We ran scalar-relativistic ωB97M-V on the carbon–magnesium neutral-atom pair in isolation (lowest-energy electronic solution found, vs. two non-interacting atoms) (remark: not checked against measurements) and found that its energy relative to the separated atoms at R = 1.3 Å is 7.828 eV, its energy relative to the separated atoms at R = 1.4 Å is 4.688 eV, its energy relative to the separated atoms at R = 1.5 Å is 2.337 eV, its energy relative to the separated atoms at R = 1.6 Å is 0.771 eV, its energy relative to the separated atoms at R = 1.8 Å is -0.847 eV and its energy relative to the separated atoms at R = 2 Å is -1.347 eV.